Calculated properties

Crystal  Space group  Theory  Shear modulus G [GPa]  Young modulus [GPa]
Cs<sub>2</sub>Cd<sub>3</sub>Te<sub>4</sub>  #72  r²SCAN+rVV10  10  26